6-layer WS2 slab with the stacking sequence AbA BcB AbA BcB AbA BcB, stacking listed bottom to top, anions in uppercase | HSE06 on r²SCAN+rVV10 geometries (remark: not checked against measurements) | contribution of layer 5 from the bottom to the conduction band minimum 50 % | contribution of layer 6 from the bottom to the conduction band minimum 0.00 %